Computed values

YIrInGa4 in P4/mmm, neutral vacancy on the Ir sublattice, 28 atoms per supercell by r²SCAN+D3(BJ)+SOC → density of states N(E) averaged over approximately EF ± 0.4 eV 0.314 states/eV per atom
CsGaSe2 in C2/c, As on the Se site, site fraction 1/16 by r²SCAN+rVV10 → net spin magnetisation per cell 1 μ_B, maximum local spin moment 0.427 μ_B
Rh6Al6Si2Ge in R-3 by r2SCAN meta-GGA → heat of formation -0.81 eV atom⁻¹
CaSc2MoO6 in R3 by DFT-LDA → maximum local spin moment 1.426 μ_B
Mg2YGa4 in C2/c, (100) surface, 8.1 Å film by DFT (PBEsol) → computed bandgap 0.00 eV
Sc2NO in R-3m, W on the Sc site, site fraction 1/26 by r2SCAN meta-GGA → a-axis length 3.152 Å, c-axis length 15.52 Å, mean dopant–neighbour distance over the 6 closest atoms 2.258 Å, relative change in volume per atom -0.390 %
SrTiF5 in C2/c, Pb on the Ti site, site fraction 1/4 by r²SCAN+rVV10 (remark: doubtful: it includes the strain energy of another functional's geometry) → substitution energy 3.65 eV
Ba2TiPbO6 in Fm-3m, F on the O site, site fraction 1/18 by r2SCAN meta-GGA → a-axis length 8.345 Å, mean dopant–neighbour distance over the 2 closest atoms 2.255 Å, relative change in volume per atom 2.467 %
orthorhombic lanthanum scandate in Pnma, P on the O site (5-fold site), P doping level: 4.17% by HSE06 hybrid DFT → a-axis length 5.903 Å, b-axis length 8.076 Å, c-axis length 5.748 Å, mean dopant–neighbour distance over the 2 closest atoms 2.414 Å, relative change in volume per atom 3.364 %
K3ScTa2O9 in P-3m1, neutral Ta vacancy, 30-atom cell, from the pure elements by vdW-DF (remark: doubtful: it includes the strain energy of another functional's geometry) → E_form 18.46 eV
CrAlF6 (11-20) surface in R-3, 5.0 Å slab by SevenNet-0 (machine-learned potential) → E_surf 0.80 J/m^2
SnSi8C in R3m by PET-MAD-S 1.6 (machine-learned potential) → lowest optical-branch frequency at the BZ center (negative for an imaginary mode) 55.64 cm-1